DFT results

| Compound | Case | Method | Rh-O bond length (bond that breaks during the reaction) [Å] | Rh-O Mayer bond order (bond broken by the reaction) | H-I bond length (bond that breaks during the reaction) [Å] | H-I Mayer bond order (bond broken by the reaction) | r(Rh–I) for the bond made in the reaction [Å] | Mayer bond order of the Rh–I bond formed in the reaction |
|---|---|---|---|---|---|---|---|---|
| product complex of the gas-phase protolysis Rh(C2H4)2(acac) + HI → Rh(C2H4)2I + Hacac | singlet; Hacac: acetylacetone (enol), acac: acetylacetonate | ωB97X-D3(BJ) | 2.14 | 0.18 | 4.20 | 0.00 | 2.63 | 0.78 |